Crystal & Space group & Case & Functional & Result \\
\hline
ordered In$_{0.75}$Ga$_{0.25}$N & Pmc2$_{1}$, No. 26 & - & DFT (r2SCAN) & formation enthalpy -0.22 eV atom⁻¹ \\
(110)-oriented Co$_{5}$SiB$_{2}$ surface & I4/mcm, No. 140 & - & DFT (r2SCAN) & specific surface energy 2.48 J/m^2 \\
KBaSrYTi$_{4}$O$_{12}$ & Imm2, No. 44 & - & hybrid DFT (HSE06) & formation enthalpy -3.19 eV atom⁻¹ \\
TiOF$_{2}$·2H$_{2}$O & P2$_{1}$, No. 4 & - & hybrid DFT (HSE06) & calculated band gap E$_{g}$ 4.76 eV \\
HfNb3Se2 & C2/m & (001) surface & r²SCAN+rVV10 & work function φ 3.39 eV \\
ordered K$_{0.5}$Na$_{1.5}$Pd$_{5}$P$_{10}$ & P-1, No. 2 & - & DFT (r2SCAN) & formation enthalpy -0.49 eV atom⁻¹ \\
Cs2Hf2O5 & C2/m & - & DFT (r2SCAN) & weighted surface energy γ̄ (Wulff shape) 0.50 J/m^2; dominant facet family's share of the equilibrium crystal shape (ECS) area 45 %; flatness of the equilibrium crystal shape 1.6; elongation of the equilibrium crystal shape 1.39; equilibrium morphology sphericity 0.82; formation energy of a 5 nm nanoparticle -2.934 eV atom⁻¹ \\
Ta$_{2}$Ni$_{7}$Te & I4mm, No. 107 & - & r²SCAN+rVV10 & ρ$_{calc}$ 10.97 g/cm^3; formation energy ΔE$_{cp}$ relative to the most competing phases 16 meV/atom; cohesive energy of the solid 5.66 eV atom⁻¹; D(E$_{F}$) 0.40 per eV per atom \\
CaLaAlSi & Amm2, No. 38 & - & DFT (r2SCAN) & average vacancy-set energy 1.91 eV \\
MgZrN$_{2}$ & R-3m, No. 166 & - & DFT (r2SCAN) & formation enthalpy -1.61 eV atom⁻¹ \\
calcium polonide & P6$_{3}$/mmc, No. 194 & point defect H$_{\mathrm{i}}$ & r²SCAN, against HSE06's band edges & defect donor level below the conduction band edge 1.37 eV; distance of the deepest charge transition level from the closer band edge 0.85 eV; acceptor CTL w.r.t. VBM 0.85 eV; ΔE$_{form}$(H_i, q = +1) at the VBM 1.36 eV \\
Rb$_{6}$IrAu$_{5}$Sb$_{4}$ & P2/m, No. 10 & - & r²SCAN+rVV10 & volume 32.0 Å^3/atom \\